Calculated properties

Cu₃Al (space group Pmmn, #59), oxygen interstitial next to a vacant aluminum site, a < b setting; RPBE (remark: not checked against measurements; a lower pair with a displaced host atom isn't counted; only metastable, as the same atoms are lower as a pair); ΔEf relative to the most stable O site (Cu-rich limit set by E_f = 0 for a native defect) 0.62 eV; ΔEf relative to the most stable O site (Al-rich limit set by E_f = 0 for a native defect) 1.25 eV; formation energy relative to the most stable O site, at the midpoint of the chemical potential range 0.93 eV
Al₃V (space group I4/mmm, #139), oxygen interstitial next to a vacant aluminum site, vacant Al 2b site, D0_22 (TiAl3-type) lattice; DFT (PBEsol) (remark: not checked against measurements; it's magnetic in only some functionals); ΔEf relative to the most stable O site (Al-rich limit set by E_f = 0 for a native defect) 3.23 eV; ΔEf relative to the most stable O site (V-rich limit set by E_f = 0 for a native defect) 0.84 eV; formation energy relative to the most stable O site, at the midpoint of the chemical potential range 1.73 eV
Pd₂Al₃ (space group P3̄m1, #164), oxygen interstitial next to a vacant aluminum site, vacancy on Al Wyckoff site 2d; RPBE (remark: not checked against measurements; a lower pair with a displaced host atom isn't counted; only metastable, as the same atoms are lower as a pair); ΔEf relative to the most stable O site (Pd-rich limit set by E_f = 0 for a native defect) 1.81 eV; ΔEf relative to the most stable O site (Al-rich limit set by E_f = 0 for a native defect) 2.88 eV; formation energy relative to the most stable O site, at the midpoint of the chemical potential range 2.15 eV